Calculated properties

| formula | symmetry | theory | mixing energy relative to Pb₆STe₅ and Pb₆SSe₅ in the C2/m structure [meV per atom] |
|---|---|---|---|
| Pb₆STeSe₄ | Cm, No. 8 | DFT-PBEsol | 3.668 |